Compound; Symmetry; Case; experiment; Theory; Remark; Result
LaO7W2(001); I4/mmm, No. 139; -; -; r²SCAN; on (001), next to O and W; "energy barrier for dissociating gaseous H2 on the surface (r²SCAN) 1.89 eV; r2SCAN transition-state energy for H2 dissociation 1.89 eV"
NaSbO2; C2/c; -; -; r²SCAN; -; total magnetic moment per atom 0.0 μ_B/atom
Al2Ga4O9(100); C2/m, No. 12; -; -; r²SCAN; -; ionization energy 7.1 eV
C2A; Pmna, No. 53; -; -; HSE06; -; computed bandgap 2.6 eV
CoLuSi; P4/nmm, No. 129; -; -; r²SCAN; -; "G 76 GPa; Young's modulus of elasticity 184 GPa"
sodium hexafluoroscandate(110); Ia-3, No. 206; -; -; r2SCAN+rVV10; -; surface energy per unit area 0.7 J m-2
Ca16HgO48Sn15; R3, No. 146; -; -; B3LYP; -; V/N 14 Å3/atom
As3Cd4K3La2Se4; P-3m1, No. 164; -; -; r²SCAN; -; heat of formation -1.2 eV per atom
As2Ni4Zr(211); P4_2/mnm, No. 136; no spin; -; LDA; -; work function 4.8 eV
dizirconium silicide(211); I4/mcm, No. 140; -; -; r²SCAN; -; work function 4.0 eV
Hf4O15Pb5Zr; R3c, No. 161; -; -; r2SCANh; -; total magnetic moment per atom 0.0 μ_B/atom
yttrium hafnate; Ama2, No. 40; -; -; HSE06; -; V/N 13 Å3/atom
tungsten silicide(041); C2/c, No. 15; -; WSi2 (I4/mmm): work function = 4.62 eV; r²SCAN; -; work function 5.0 eV
ZnGeMoO6; P-421m; -; -; HSE06; -; heat of formation -1.6 eV per atom
Al6Ba4O13; I-43m, No. 217; -; -; PBEsol; -; heat of formation -3.0 eV per atom
Cu2GdO4; C2/c, No. 15; -; -; r²SCAN; -; heat of formation -1.9 eV per atom
barium aluminum niobate; P6_3mc, No. 186; -; -; r²SCAN; -; "ρ 6.02 g/cc; decomposition energy (negative if stable) 41 meV atom⁻¹; cohesive energy 6.31 eV per atom"
NaLa2TaO6; P21/c; -; -; r²SCAN; -; V/N 14 Å3/atom
SrBe3O4; P-62c; -; -; HSEsol; -; total magnetic moment per atom 0.0 μ_B/atom
AlTi2Se4; Fd-3m; -; -; r2SCAN+rVV10; -; bulk modulus K 81 GPa
Ga4KRh6Te2; P4/mmm, No. 123; -; -; r2SCAN+rVV10; the magnetic order is undecided; "maximum atomic magnetic moment μ_max 0.08 Bohr magnetons; saturation magnetic polarisation Js 0.02 T; magnitude of the spin polarisation P at the Fermi energy 39 %; magnetic energy difference ΔE = E_other − EFM (lowest-energy other order) 0.0 meV per magnetic atom"
Ni6RuPt5; Pmmm; -; -; r²SCAN; -; "ρ 15.14 g/cc; decomposition energy (negative if stable) 38 meV atom⁻¹; cohesive energy 5.29 eV per atom; N(EF) 0.93 per eV per atom"
N6Pb2Sr7Ta2; C2, No. 5; -; -; r²SCAN; -; heat of formation -1.1 eV per atom
BaNb7O9; P4/mmm, No. 123; -; -; r²SCAN; -; bulk modulus K 216 GPa
(SF6)(F2); P-1; -; -; HSE06; -; computed minimum direct band gap 6.95 eV
AlGeLaO6Sr; P4/nmm, No. 129; -; -; HSE06; -; computed bandgap 5.2 eV
Cs2Ir5O10; C2/m; -; -; r²SCAN; -; heat of formation -0.9 eV per atom
Cs2Li3Lu9O16; P-3m1, No. 164; -; -; r²SCAN; -; V/N 16 Å3/atom
Hg2InLiTe4; I-4, No. 82; -; -; r2SCAN+rVV10; -; total magnetic moment per atom 0.0 μ_B/atom
La2MgRe3; P6_3/mmc, No. 194; -; -; r²SCAN; -; V/N 21 Å3/atom
Y2RuRh; Fm-3m; (110) surface; -; RPBE; on (110), C next to Ru and Y, H to Ru; "RPBE activation energy for CH4 dissociation from the gas phase 0.52 eV; DFT-RPBE transition state energy for dissociative chemisorption of CH4 0.52 eV"
Ag2Pt; P-3m1, No. 164; -; -; r²SCAN; -; total magnetic moment per atom 0.0 μ_B/atom